Boltzmann equation in the hybrid HSE06, with Te's mass set to 32 predicts that tetragonal Cl1 La1 Te1 (P4/nmm, #129) (temperature: 300, grain: 20, mass of: Te, mass: 32.0) has a relative coherence contribution to the lattice thermal conductivity at 300 K (BTE, HSE06, mass of one element modified) of 4.47 %, a HSE06-BTE ratio of four-phonon to total scattering for heat-conducting modes at T = 300 K, with the mass of one atomic species altered of 6.6 %, a MFP above which phonons carry half of the heat at 300 K (HSE06 Boltzmann transport, mass of one element altered) of 13.4 nm, a lattice thermal conductivity along the a axis at 300 K from the Boltzmann transport equation using HSE06, with the mass of one element altered of 3.45 W/mK, a HSE06 phonon thermal conductivity in the b direction at 300 K from Boltzmann transport theory with one element's mass artificially altered of 3.45 W/mK and a HSE06 phonon thermal conductivity in the c direction at 300 K from the Boltzmann transport equation with the mass of one atomic species changed of 2.70 W/mK. r²SCAN gives monoclinic ordered CuAlTe1.5S0.5 (C2, #5) a lattice thermal conductivity along the a axis at 300 K from the Boltzmann transport equation with r2SCAN of 7.50 W/mK, a phonon thermal conductivity along b at 300 K from r²SCAN Boltzmann transport calculations of 6.26 W/mK, a c-axis phonon thermal conductivity κph at T = 300 K (Boltzmann transport equation, r²SCAN meta-GGA) of 6.98 W/mK, a MFP below which phonons contribute 50% of κ_lat at 300 K (r²SCAN, BTE) of 166.8 nm, a κL (avg., isotopically pure, 300 K, r2SCAN-BTE) of 7.05 W/mK and a four-phonon contribution to the total scattering rate of heat-carrying phonons at 300 K (BTE, r2SCAN) of 12.2 %. HSE06 predicts that monoclinic ordered Mg0.25Zn0.75O (Cm, #8) has an optical birefringence at a wavelength of 193 nm based on the HSE06 electronic structure of 0.024 and a real part of the complex refractive index at 193 nm from HSE06 bands of 1.84. r2SCAN+rVV10 gives rhombohedral Cd2 Ge1 I6 (R-3m, #166) an enthalpy of formation of -0.58 eV per atom. r2SCAN+rVV10 gives orthorhombic K2 Te3 (Pnma, #62) an enthalpy of formation of -0.86 eV per atom. r2SCAN with independent particles and HSE06's gap, at long wavelengths predicts that monoclinic Bi2 O11 Ti4 (C2/m, #12) has a long-wavelength birefringence in the independent-particle approximation of 0.110 and a static refractive index in the independent-particle approximation of 2.35. Ziman's formula (on r2SCAN's electron-phonon coupling, with PBEsol's spin-orbit correction) gives tetragonal Au4 Mg2 Sr1 (I4/mmm, #139) a (1/ρ)(dρ/dT) of the phonon-limited resistivity at 300 K in r2SCAN with any SOC correction of 0.346 % per K. BSE on r2SCAN predicts that anti-PbCl2-type Rb2S has a linear dichroism in S K-edge XAS of 0.07 Mb and a Bethe-Salpeter exciton binding energy Eb of the first S 1s absorption peak of -0.3 eV. HSE06 predicts that rhombohedral Ba1 Ga2 I6 (R3, #146) has a calculated energy band gap of 3.46 eV. When Ag2 Cr2 O7 (P-1) is measured, the density is 4.77 g/cm³ (298 K). r²SCAN gives triclinic Ag2 Cr2 O7 (P-1, #2) a ρ of 4.91 g/cm3, a formation energy with respect to competing phases of -19 meV per atom and an atomization energy per atom of 4.34 eV per atom. r²SCAN gives cubic N4 Ti3 V1 (Pm-3m, #221) a maximum atomic magnetic moment μ_max of 1.53 μB, a magnetization of 0.00 T, an abs(P(EF)) of 0.00 % and a FM stabilisation energy against the most favourable competing order of -223 meV per magnetic atom. r²SCAN gives TiVSnC (P-3m1) a modulus of elasticity in shear of 92 GPa and a Young's modulus of elasticity of 229 GPa.